trigonal PtS2 (platinum disulfide) (space group P-3m1, #164), sheet, 3 ML / optB88-vdW / cleavage energy: 0.53 J m-2
orthorhombic ReHfS2Te2 (space group Imm2, #44), (110) facet, 15.8 Å thick / PBE / surface energy per unit area: 0.33 J m-2
orthorhombic ordered Mg0.5Cd0.5B2H8 (space group Cmm2, #35) / r2SCAN / conduction-band effective mass: 0.57 m0
trigonal Hf3S2Se3Te (space group P3m1, #156) / PBE+D3(BJ) / a: 3.686 Å / unit-cell edge length c: 18.32 Å
orthorhombic ordered W0.25Mo0.75 (space group Cmme, #67) / PET-OMat-S (machine-learned potential) / lowest q = 0 optical phonon frequency ν_opt (minus sign if imaginary): 52.05 cm⁻¹
monoclinic Sn4Ge3Si5 (space group Cm, #8), neutral vacancy on the Ge sublattice (V(Ge)) (next to 3 Si and 1 Sn), 36-site supercell / PBEsol (remark: doubtful) / total spin moment per cell: 0.180 μB / maximum local spin moment: 0.014 μB
MnP-type platinum silicide, (010) facet, 3.6 Å thick / PBE (remark: doubtful) / density of states within about 0.4 eV of the Fermi energy: 0.539 states/eV per atom
InGaSSe (space group R3m), sheet, 2 layers / PBE+D3 (remark: doubtful) / VBM depth below vacuum: 5.29 eV
monoclinic NiAl3 (nickel trialuminide) (space group C2/m, #12) / PBE / density of states within about 0.4 eV of the Fermi energy: 0.353 states/eV per atom
monoclinic ordered PbSe0.6Te0.4 (space group C2/m, #12), (100) facet, 6.4 Å thick / LDA / VBM depth below vacuum: 4.90 eV
rhombohedral Al2S3 (aluminium sulfide) (space group R-3c, #167), (10-11) facet, 7.5 Å thick / PBE+D3 / electron affinity: 4.14 eV
rhombohedral CuPdSi2Ge2 (space group R3m, #160) / r2SCAN+rVV10 / theoretical bandgap: 0.00 eV
trigonal Al2GaAs2P (space group P3m1, #156) / PBEsol+D3(BJ) (remark: doubtful: it includes the strain energy of another functional's geometry) / heat of formation: -0.37 eV atom⁻¹
tetragonal ordered Si2.5Ge0.5C (space group P-42m, #111) / LDA / density of states within about 0.4 eV of the Fermi energy: 0.147 states/eV per atom
rhombohedral ordered Hf0.2Ti0.8N (space group R-3m, #166), neutral H at an interstitial site (H(i)), 40-atom supercell, referenced to the pure elements / PBEsol / energy of formation: 1.88 eV
monoclinic TaIn2SbO8 (space group Cm, #8) / PBEsol (remark: doubtful) / directionally averaged hole effective mass (harmonic mean): 1.425 m0